Computed values

Q: What does GGA-PBEsol give for the (11-20) face of Cd<sub>3</sub>Hg<sub>2</sub>S<sub>2</sub>Te<sub>3</sub> (space group R3m) (d<sub>slab</sub> = 8.8 Å)?
A: The surface energy is 0.19 J/m2.

Task: estimate the HSEsol result for the (001) face of Ag<sub>3</sub>Al (space group C2/c) (d<sub>slab</sub> = 7.0 Å) (remark: doubtful: it includes the strain energy of another functional's geometry).
Answer: surface energy 1.01 J/m2

Q: What does r²SCAN give for the (11-20) surface of SrMgAgZn (space group R3m) (7.0 Å film)?
A: The surface energy is 0.74 J/m2.

Task: estimate the GGA-PBEsol result for the (10-11) face of BaCaBiBr (space group R-3m) (d<sub>slab</sub> = 4.5 Å).
Answer: surface energy 0.39 J/m2

Q: What does r²SCAN give for the (110) face of MgRuRhSi (space group F-43m) (d<sub>slab</sub> = 8.4 Å)?
A: The surface energy is 1.93 J/m2.

Q: What does PET-OMAD-S (machine-learned potential) give for the (100) face of Ta<sub>3</sub>TiC<sub>4</sub> (space group I4/mmm) (d<sub>slab</sub> = 4.4 Å)?
A: The surface energy is 1.89 J/m2.

Task: estimate the MACE-MPA-0 (machine-learned potential) result for the (110) face of Co<sub>4</sub>Pt<sub>3</sub>Pd<sub>2</sub>Ni (space group P4/mmm) (d<sub>slab</sub> = 5.6 Å).
Answer: surface energy 1.93 J/m2

Q: What does r²SCAN give for the (100) face of MgCd<sub>4</sub>S<sub>5</sub> (space group I-4m2) (d<sub>slab</sub> = 6.2 Å)?
A: The surface energy is 0.54 J/m2.

Task: estimate the GGA-PBEsol result for the (001) face of TiMnSb (space group P4/nmm) (d<sub>slab</sub> = 18.1 Å).
Answer: surface energy 0.68 J/m2

Task: estimate the PET-OMat-S (machine-learned potential) result for the (10-11) face of Rb<sub>2</sub>HfCl<sub>6</sub> (space group R-3) (d<sub>slab</sub> = 11.6 Å).
Answer: surface energy 0.04 J/m2

Q: What does PET-OMat-S (machine-learned potential) give for the (110) surface of Nb2W2Mo (space group Fmm2) (5.2 Å film)?
A: The surface energy is 2.79 J/m2.

Q: What does PET-OMat-S (machine-learned potential) give for the (100) surface of SrCo2N2 (space group I4/mcm) (9.0 Å film)?
A: The surface energy is 1.84 J/m2.

Q: What does HSE06 give for the (010) face of Rb<sub>2</sub>CdSbH (space group P2<sub>1</sub>/m) (d<sub>slab</sub> = 9.4 Å)?
A: The surface energy is 0.27 J/m2.

Q: What does SevenNet-l3i5 (machine-learned potential) give for the (110) surface of Hf2CuGa (space group Fm-3m) (9.2 Å film)?
A: The surface energy is 1.24 J/m2.

Q: What does SevenNet-0 (machine-learned potential) give for the (110) surface of Y5Ag (space group P4/mmm) (10.0 Å film)?
A: The surface energy is 0.65 J/m2.

Task: estimate the TM result for the (110) face of MnRhNiAl (space group F-43m) (d<sub>slab</sub> = 4.1 Å) (remark: doubtful: it includes the strain energy of another functional's geometry).
Answer: surface energy 2.29 J/m2

Q: What does r²SCAN give for the (110) face of MnAu<sub>2</sub>Zn (space group Fm-3m) (d<sub>slab</sub> = 8.9 Å)?
A: The surface energy is 1.04 J/m2.

Task: estimate the r²SCAN+SOC result for the (100) face of BaPtIn<sub>3</sub> (space group P4/nmm) (d<sub>slab</sub> = 9.6 Å) (remark: doubtful: it includes the strain energy of another functional's geometry).
Answer: surface energy 0.74 J/m2

Task: estimate the HISS result for the (010) face of TiNb<sub>2</sub>Mo<sub>6</sub> (space group P-1) (d<sub>slab</sub> = 13.3 Å) (remark: doubtful: it includes the strain energy of another functional's geometry).
Answer: surface energy 3.09 J/m2

Q: What does LDA give for the (010) face of ZrTi<sub>5</sub>C<sub>6</sub> (space group C2/m) (d<sub>slab</sub> = 9.3 Å) (remark: doubtful: it includes the strain energy of another functional's geometry)?
A: The surface energy is 4.07 J/m2.

Q: What does MS1 give for the (001) face of AgCu<sub>4</sub> (space group C2/m) (d<sub>slab</sub> = 8.2 Å) (remark: doubtful: it includes the strain energy of another functional's geometry)?
A: The surface energy is 1.66 J/m2.

Task: estimate the SCAN+rVV10 result for the (101) surface of Cs2PoCl2Br4 (space group I4/mmm) (12.5 Å film) (remark: doubtful: it includes the strain energy of another functional's geometry).
Answer: surface energy 0.12 J/m2

Task: estimate the HSE06 result for the (100) surface of Cs2ReFBr5 (space group I4mm) (11.2 Å film) (remark: not the ground state).
Answer: surface energy 0.08 J/m2

Task: estimate the r²SCAN result for the (001) surface of Ir2RhAl8 (space group Immm) (5.7 Å film).
Answer: surface energy 1.81 J/m2